First-principles data

[r2SCAN with HSE06 band edges] Al2La4O9 [P2_1/c, no. 14], oxygen-site fluorine, 4e site, x = 0.43, y = 0, z = 0.11, in the growth limit that most favours the defect (remark: further charges may be stable): defect formation energy with E_F halfway between the VBM and CBM = -1.15 eV
[r2SCAN+rVV10 with HSE06 band edges] ZrNBr [R-3m], O on Br's site, in the growth that favours it most: defect formation energy with E_F halfway between the VBM and CBM = 1.38 eV
[r2SCAN+rVV10 with HSE06 band edges] Ga2Se2Te [I4_1md, no. 109], tellurium-on-selenium antisite, growth conditions giving the lowest defect formation energy: defect formation energy with E_F halfway between the VBM and CBM = 0.14 eV
[r2SCAN with HSE06 band edges] 4H-SZn, zinc-site copper, 2b site (1/3, 2/3, 0.25), under the growth conditions most favorable for the defect (remark: further charges may be stable): defect formation energy with E_F halfway between the VBM and CBM = 0.05 eV
[r2SCAN with HSE06 band edges] BaMo4O16P2 [I-42m, no. 121], vacant oxygen site, 8i site, fractional coordinates 0.13, 0.13, 0.59, growth regime where this defect forms most readily: defect formation energy with E_F halfway between the VBM and CBM = 2.29 eV
[r2SCAN with HSE06 band edges] wurtzstannite Cu2GeHgS4, vacant germanium site, growth conditions giving the lowest defect formation energy (remark: further charges may be stable): defect formation energy with E_F halfway between the VBM and CBM = 3.12 eV
[r2SCAN+rVV10 with HSE06 band edges] wurtzite AsIn [P6_3mc, no. 186], vacant indium site, growth conditions giving the lowest defect formation energy: defect formation energy with E_F halfway between the VBM and CBM = 2.42 eV
[r2SCAN with HSE06 band edges] cotunnite-type CaH2, calcium-site strontium, growth conditions giving the lowest defect formation energy: defect formation energy with E_F halfway between the VBM and CBM = 0.16 eV
[r2SCAN with HSE06 band edges] BiO11Sr2V3 [P-1, no. 2], vacant strontium site, 2i site, fractional coordinates 0.16, 0.61, 0.86, growth regime where this defect forms most readily: defect formation energy with E_F halfway between the VBM and CBM = 1.53 eV
[r2SCAN with HSE06 band edges] GaO6Sc3 [R-3, no. 148], oxygen-site nitrogen, Wyckoff position 18f (0.03, 0.21, 0.4), at the chemical potential limit most favorable to the defect: defect formation energy with E_F halfway between the VBM and CBM = 2.31 eV
[r2SCAN+rVV10 with HSE06 band edges] Sc2GeTe4 [C2/m], Mg on Sc's site, in the growth that favours it most: defect formation energy with E_F halfway between the VBM and CBM = 0.01 eV
[r2SCAN with HSE06 band edges] orthorhombic perovskite CaHfS3, hafnium-on-calcium antisite, growth conditions giving the lowest defect formation energy: defect formation energy with E_F halfway between the VBM and CBM = -0.69 eV